Compound; Symmetry; System; Functional; Remark; Result; measured
Ga2AlSb3; C2/m, monoclinic; -1% equibiaxial strain in (001); r²SCAN; -; V/N 23 Å³ per atom; -
AlB5N6; Amm2, orthorhombic; at 4.5 gigapascals; GFN1-xTB (tight binding); -; V/N 9 Å³ per atom; -
ordered Ga1.5Al0.5BN3; Amm2, orthorhombic; at 2 gigapascals; LDA; doubtful; directionally averaged hole effective mass (harmonic mean) 0.605 m_0; -
GaCu; P3m1; -; vdW-DF-C09; -; average DOS within approximately ±0.2 eV of the Fermi level 0.323 states/eV per atom; -
rock-salt SnTe; -; -; HSE06; -; calculated lowest direct bandgap 0.231 eV; band gap 0.18 eV
KLaTi2O6; Fm-3m, cubic; -; PBE; -; "ρ_calc 5.052 g cm⁻³; ⟨dNN⟩ 2.129 Å; lattice parameter along the a axis 7.863 Å; Ti-site bond length averaged over the 6 nearest neighbours 1.966 Å"; -
SrNi2Ag3; P6/mmm, hexagonal; +0.5% equibiaxial strain in (0001); PBEsol; -; "strain energy 0.462 meV/atom; ⟨σ∥⟩ (tension positive) 0.763 GPa"; -
WSeTe; -; sheet; LDA; -; calculated lowest direct bandgap 1.427 eV; -
HfOsSi; P-62m; -; r²SCAN; -; V/N 16 Å³ per atom; -
NaSn2; Fd-3m, cubic; -; PBEsol; -; "ρ_calc 4.952 g cm⁻³; ⟨dNN⟩ 3.041 Å; lattice parameter along the a axis 11.18 Å; shortest distance between tin and a neighbouring atom 2.971 Å"; -
TeBr2; P42/mnm; at 2 GPa; r2SCAN+D3(BJ); -; directionally averaged hole effective mass (harmonic mean) 0.494 m_0; -
ordered AlAs0.25Sb0.75; Cm, monoclinic; +1.5% equibiaxial strain in (010); PET-OMat-S (machine-learned potential); -; V/N 29 Å³ per atom; -
MgAl2ZrO6; R32, rhombohedral; -; PBE; -; heat of formation -3.0 eV per atom; -
h-BN; P63/mmc, hexagonal; -1.5% equibiaxial strain in (0001); rev-vdW-DF2; -; lowest zone-center optical phonon frequency (negative if imaginary) 34.63 cm^-1; -
PtNiAl2; P21, monoclinic; +1.6% equibiaxial strain in (010); PBE; doubtful; average DOS within approximately ±0.2 eV of the Fermi level 0.230 states/eV per atom; -
ordered Li3OCl0.5Br0.5; P4/mmm, tetragonal; ε = +3.6% along [001], all other strain components zero; HSE06@PBE; -; calculated lowest direct bandgap 6.039 eV; -